Simulation summary

[WC] GaPd2Y (110) (Pnma), 7.6 Å thick: vacuum work function = 4.0 eV
[SevenNet-l3i5 (machine-learned potential)] BiZr8 (I4/mmm): single-crystal elastic constant C44 = 16.42 GPa, polycrystalline Poisson's ratio ν (Hill average) = 0.414, v_L (polycrystal) = 3.695 km s⁻¹, v_t (polycrystal) = 1.414 km s⁻¹, Debye temperature from elastic constants = 165.7 K
[r2SCAN50] PtSn3S8 (R-3m): theoretical largest gap near E_F = 4.197 eV, theoretical energy gap between occupied and unoccupied states = 4.197 eV
[optB86b-vdW] CrRuO4 (100) (Cmmm), 12.6 Å thick (remark: doubtful: it includes the strain energy of another functional's geometry): surface energy σ = 1.7 J m⁻²
[PBEsol] CrTaGe (P-62m): cell parameter a = 6.694 Å, c = 3.301 Å, density ρ = 11.88 g/cm3, mean nearest-neighbour distance = 2.497 Å, shortest nearest-neighbor distance = 2.387 Å
[SevenNet-l3i5 (machine-learned potential)] Pb2AlTaO6 (R-3), Si substituting for Al, 1 in 4: substitution energy E_sub = 1.6 eV
[r2SCAN+D3(BJ)] CdAl4SbP3Se (Pm) (remark: doubtful: it includes the strain energy of another functional's geometry): E_f = -0.6 eV per atom
[MACE-MPA-0 (machine-learned potential)] L12 Ni3Ge (Pm-3m), Pt substituting for Ge, 1 in 8: substitution energy E_sub = 1.1 eV